Calculated properties

GGA-PBEsol gives Ru migration along a Σ3 [1-10](112) symmetric tilt boundary of bcc-Mo (remark: the same calculation in r2SCAN missed its lab check) a migration barrier of the pair of substitutional Ru and a vacancy on Mo sites (along [1-10]) of 1.33 eV and a migration barrier of the pair of substitutional Ru and a vacancy on Mo sites (along [11-1]) of 1.37 eV.